Formula; Case; Theory; Remark; Hf-F bond length (min) [angstrom]; Maximum Hf–F bond length [angstrom]; Hf-O bond length (min) [angstrom]; Maximum Hf–O bond length [angstrom]; Substrate–adsorbate bond distance d(Hf–N) [angstrom]
surface-fluorinated (-111)-oriented monoclinic HfO2 (fluorine areal density 18.3 nm⁻²); "surface Hf atom (bonded to 5 F and 2 O, and to N of the adsorbate; 1.1 Å below the adsorbate-free surface's top heavy atom) beside intact adsorbed Zr(NMe2)4, coverage 0.76 per nm²"; r2SCAN+rVV10; "the surface is metastable, as it has a lower form; a bond of the surface opens"; 2.01; 2.23; 2.14; 2.64; 2.19